{"formula": "α-cristobalite SiO2(101) with 4.9 single silanols per nm²", "case": "band of the bend of OH bonded to Si (the higher in wavenumber of 2 such; 2 modes per cell) at the reacting site after the step O-SiMe3* + Sn(NMe2)4 → O-Sn(NMe2)3* + SiMe3(NMe2) (earlier: SiMe3(NMe2) binds at O-H and loses NMe2 as HNMe2), 1.6 nm² cell", "xc": "rev-vdW-DF2", "remark": "such values missed their lab check in r2SCAN+rVV10; the product may have lower forms", "intensity-weighted ⟨ν̃_harm⟩ [cm⁻¹]": 1023}